DFT results

HSE06 on r2SCAN geometries gives an O atom (bonded to 2 Ga; 3.93 Å from the defect) at an O vacancy holding one H (charge -1; as H on metal; the missing O was bonded to 1 In and 2 Zn; nearest metals Zn at 1.2 Å, In at 1.9 Å, Zn at 2.1 Å, Ga at 3.1 Å and Zn at 3.7 Å) in low-density amorphous InGaZnO₄ (5.53 g/cm³) (remark: such values missed their lab check; a learned potential made the glass; metals trap two of the electrons, and in HSE06 such forms are almost never as stable as charge +1; includes a lasting rearrangement of the glass; the sign means little, as η is near 1) a quadrupole coupling C_Q of ¹⁷O of 5.54 MHz.